DFT results

formula & space group & method & remark & ΔH$_{mix}$ relative to Rb$_2$SnCl$_6$ (Fm$\bar{3}$m) and Rb$_2$SnBr$_6$ (Fm$\bar{3}$m) [meV atom⁻¹] \\
\hline
SnRb$_2$Br$_3$Cl$_3$ & Fmm2 & GGA-PBE & doubtful: the cell and its end members may not have kept one structure & 3.754 \\